Computed values

crystal & system & method & remark & overall reaction energy of the same dissociative step from non-interacting reactants to the most stable final state found (which may not be bonded as written) [eV] \\
\hline
bare monoclinic HfO2(001) & etch step ClF3(g) → ClF (near the surface, with no covalent bond to it) + F (on 1 Hf and 1 O) + F (on 2 Hf) (ClF3 breaking its Cl-F bond), 1.06 nm² cell & HSE06-D3(BJ)//r2SCAN+rVV10 & not checked against measurements; the surface is metastable, as it has a lower form & -2.59 \\